DFT results

r2SCAN predicts that sigma-5 (210)[001] symmetric tilt grain boundary in fcc Rh with H impurity (minimum-energy interstitial configuration, one solute per 0.81 nm²) (remark: this method missed its lab check) has a segregation energy relative to an interstitial site in bulk Rh (negative = favorable segregation) of -0.46 eV. r2SCAN predicts that O segregant at the coincidence interface between Rh(111) and β-Si3N4(0001) (A = 1.56 nm² per solute, coincidence lattice of 25:3 surface meshes, azimuthal rotation 30°, Si3N4 strained by 2% and 2%) (remark: not checked against measurements; an idealized interface, with no sites tried inside the Si3N4) has a minimum segregation energy over all sites, relative to an interstitial site in bulk Rh (negative if bound) of -2.76 eV. RPBE predicts that O at the Rh/TiN coincidence phase boundary with (111) planes facing each other and Ti-terminated TiN (A = 1.00 nm² per solute, coincidence lattice of 16:13 surface meshes, azimuthal rotation 13.9°, TiN strained by -0.4% and -0.4%) (remark: not checked against measurements; an idealized interface, with no sites tried inside the TiN) has a minimum segregation energy over all sites, relative to an interstitial site in bulk Rh (negative if bound) of -2.61 eV. PBEsol gives B at the Rh(111)/TaN(0001) coincidence interface with Ta-terminated WC-type TaN (A = 1.00 nm² per solute, coincidence lattice of 16:13 surface meshes, azimuthal rotation 13.9°, TaN strained by 1.5% and 1.5%) (remark: not checked against measurements; an idealized interface, with no sites tried inside the TaN) a minimum segregation energy over all sites, relative to an interstitial site in bulk Rh (negative if bound) of -0.29 eV.